Simulation summary

## ScAuAgGa, (110) surface slab, about 9 Å thick
BEEF-vdW results
vacuum work function: 4.23 eV

## HfTi2C2 (R-3m), (11-20) surface, 6.3 Å film
SOGGA results
vacuum work function: 3.26 eV

## BaPt4Si4, (100) surface slab, about 13 Å thick (on the ordered crystal's own axes)
PBEsol results
vacuum work function: 4.29 eV

## FeRh2In (#225), (110) face, 6.5 Å film
r2SCAN results
vacuum work function: 4.55 eV

## IrNiSn4 (P4/mmm), (101) surface, 10.9 Å film
r2SCAN+rVV10 results
remark: doubtful
vacuum work function: 4.43 eV

## YAuSi (#189), (10-10) face, 6.0 Å film
LDA results
vacuum work function: 2.99 eV

## MgZr2 (C2/m), (10-11) surface, 10.9 Å film
LDA results
vacuum work function: 3.99 eV

## TmPt3 (Pm-3m), (111) surface, 4.7 Å film
PBEsol results
vacuum work function: 4.08 eV

## CaMg3 (#194), (10-11) face, 7.9 Å film
r2SCAN results
vacuum work function: 3.48 eV

## Ru2CuAl3 (P4/nmm), (100) surface, 8.5 Å film
PBEsol results
vacuum work function: 4.91 eV

## NbP2 (C2/m), (110) surface, 6.0 Å film
HSE06 results
remark: doubtful
vacuum work function: 5.08 eV

## CrB-type YGe, (110) face, 3.9 Å film
r2SCAN+D3(BJ) results
vacuum work function: 2.60 eV